Computed values

LaMgIn2 (P4/mmm) by r2SCAN meta-GGA → unscreened plasma energy of the conduction electrons 4.50 eV, lowest bare plasma energy over all polarisations 4.40 eV, lowest plasmon energy 11.78 eV, −ε′/ε″ (633 nm) 0.69, α_s (opaque sample) 35 %, T_lum (film thickness 10 nm) 24 %
La2RhPd (C2/m) by r2SCAN meta-GGA → unscreened plasma energy of the conduction electrons 4.15 eV, lowest bare plasma energy over all polarisations 3.76 eV, lowest plasmon energy 10.58 eV, α_s (opaque sample) 46 %, T_lum (film thickness 10 nm) 21 %, spectral width of the hyperbolic regime 0.00 eV
Th6PSe3S2 (C2/m) by r2SCAN+rVV10 → unscreened plasma energy of the conduction electrons 4.50 eV, lowest bare plasma energy over all polarisations 4.04 eV, lowest plasmon energy 13.47 eV, −ε′/ε″ (633 nm) 1.6, α_s (opaque sample) 33 %, T_lum (film thickness 10 nm) 60 %
Pd2AuGa8 (C2/m) by r2SCAN meta-GGA → unscreened plasma energy of the conduction electrons 5.30 eV, lowest bare plasma energy over all polarisations 4.13 eV, lowest plasmon energy 14.50 eV, −ε′/ε″ (633 nm) 0.38, α_s (opaque sample) 29 %, T_lum (film thickness 10 nm) 11 %
SrPd4Zn8 (I4/mmm) by r2SCAN meta-GGA → unscreened plasma energy of the conduction electrons 6.01 eV, lowest bare plasma energy over all polarisations 4.14 eV, lowest plasmon energy 10.98 eV, −ε′/ε″ (633 nm) 1.3, α_s (opaque sample) 27 %, T_lum (film thickness 10 nm) 41 %
Ag5Sn (C2) by r2SCAN meta-GGA → unscreened plasma energy of the conduction electrons 6.29 eV, lowest bare plasma energy over all polarisations 6.22 eV, −ε′/ε″ (633 nm) 1.3, α_s (opaque sample) 22 %, T_lum (film thickness 10 nm) 27 %, spectral width of the hyperbolic regime 0.00 eV
La2Ni4InGe3 (P-4m2) by r2SCAN meta-GGA → unscreened plasma energy of the conduction electrons 4.08 eV, lowest bare plasma energy over all polarisations 3.28 eV, lowest plasmon energy 14.28 eV, −ε′/ε″ (633 nm) 0.09, α_s (opaque sample) 43 %, T_lum (film thickness 10 nm) 35 %
TaV2Co5 (I4/mmm) by r2SCAN meta-GGA → unscreened plasma energy of the conduction electrons 2.96 eV, lowest bare plasma energy over all polarisations 2.79 eV, lowest plasmon energy 16.13 eV, α_s (opaque sample) 44 %, T_lum (film thickness 10 nm) 16 %, spectral width of the hyperbolic regime 0.00 eV
Sc6Pt2Ga (Immm) by r2SCAN meta-GGA → unscreened plasma energy of the conduction electrons 1.61 eV, lowest bare plasma energy over all polarisations 1.41 eV, lowest plasmon energy 13.22 eV, −ε′/ε″ (633 nm) 0.15, α_s (opaque sample) 44 %, T_lum (film thickness 10 nm) 28 %
Mg3Au12In (P4/mmm) by r2SCAN meta-GGA → unscreened plasma energy of the conduction electrons 7.21 eV, lowest bare plasma energy over all polarisations 6.54 eV, −ε′/ε″ (633 nm) 1.4, α_s (opaque sample) 21 %, T_lum (film thickness 10 nm) 40 %, spectral width of the hyperbolic regime 0.00 eV
Zr6AgIn (Pm-3) by r2SCAN meta-GGA → unscreened plasma energy of the conduction electrons 3.24 eV, lowest plasmon energy 15.47 eV, −ε′/ε″ (633 nm) 0.74, α_s (opaque sample) 32 %, T_lum (film thickness 10 nm) 23 %, absorptive part ε_2 of the interband dielectric function averaged from 800 to 2500 nm 61
LaNi2In5 (Immm) by r2SCAN meta-GGA → unscreened plasma energy of the conduction electrons 4.52 eV, lowest bare plasma energy over all polarisations 3.93 eV, lowest plasmon energy 12.02 eV, −ε′/ε″ (633 nm) 0.05, α_s (opaque sample) 41 %, T_lum (film thickness 10 nm) 22 %
ScZr2TaC4 (P2/m) by r2SCAN meta-GGA → unscreened plasma energy of the conduction electrons 3.45 eV, lowest bare plasma energy over all polarisations 3.39 eV, lowest plasmon energy 16.69 eV, α_s (opaque sample) 51 %, T_lum (film thickness 10 nm) 32 %, spectral width of the hyperbolic regime 0.00 eV
Sc4Cd3Al (P4/mmm) by r2SCAN meta-GGA → unscreened plasma energy of the conduction electrons 3.41 eV, lowest bare plasma energy over all polarisations 2.75 eV, lowest plasmon energy 12.62 eV, −ε′/ε″ (633 nm) 0.15, α_s (opaque sample) 47 %, T_lum (film thickness 10 nm) 30 %
BaRu4Sn6 (I-42m) by r2SCAN meta-GGA → unscreened plasma energy of the conduction electrons 1.23 eV, lowest bare plasma energy over all polarisations 1.07 eV, lowest plasmon energy 13.05 eV, α_s (opaque sample) 53 %, T_lum (film thickness 10 nm) 22 %, spectral width of the hyperbolic regime 0.00 eV
SrPd2GaAl (P4/nmm) by r2SCAN meta-GGA → unscreened plasma energy of the conduction electrons 4.87 eV, lowest bare plasma energy over all polarisations 3.99 eV, lowest plasmon energy 11.74 eV, −ε′/ε″ (633 nm) 1.3, α_s (opaque sample) 27 %, T_lum (film thickness 10 nm) 42 %